Computed values

compound  symmetry  system  measured  theory  calculated bandgap energy [eV]
SrBi<sub>2</sub>O<sub>6</sub>  P-31m  -1.5% strain applied along the [0001] axis  unstrained SrBi2O6 (P-31m): optical gap = 1.93 eV (diffuse reflectance)  PBEsol  1.20
Fe<sub>2</sub>SbTe  P-6m2  -  -  r²SCAN  0.00